DFT results

rubidium potassium thallium chloride (RbKTl₂Cl₄) [P2/m], neutral interstitial Cl (Clᵢ), 32-atom supercell / HSE / calculated widest gap near the Fermi level 2.998 eV / calculated gap between filled and empty levels 1.577 eV / net spin moment of the cell 1 μB / largest spin moment on one atom 0.490 μB
intermetallic Cs₃Rb₂AuBi₂ [R-3m] / GGA-PBEsol / lowest optical phonon at the zone centre (negative if imaginary) 26.31 cm⁻¹
Cd2HgSe2Te [Cm], (010) surface, 8.8 Å film / r²SCAN / ionization potential 5.70 eV
intermetallic MnFe₄Pt₃Ni₂ [C2/m], substitutional Cu impurity at the Ni site (Cu_{Ni}), 1 of 6 replaced / MACE-MPA-0 (machine-learned potential) / substitution energy 0.30 eV